Computed values

Compound & System & Functional & Remark & ΔE_B(O 1s) with respect to the pristine-film O average [eV] \\
\hline
a-InGaZnO4 cooled at a rate of 270 × 10¹² K/s & O atom (neighbours Zn at 1.89 Å (which has 4 O), Zn at 1.90 Å (4 O), Zn at 1.99 Å (4 O), Zn at 2.10 Å (5 O)), defect-free, melt-quenched sample 6 & HSE06 ΔSCF on r²SCAN geometries & not checked against measurements; a learned potential made the glass & -0.20 \\